crystal & space group & method & calculated energy band gap [eV] \\
\hline
PbCu$_2$Zr & P6$_3$/mmc, #194 & hybrid DFT (HSE06) & 0.00 \\
NiRhMo$_2$ & P4/mmm, #123 & DFT (LDA) & 0.00 \\
Cu$_2$BeGeSe$_4$ & I-4, #82 & DFT (LDA) & 0.34 \\
SnTaCa$_2$O$_6$ & R3, #146 & hybrid DFT (HSE06) & 0.00 \\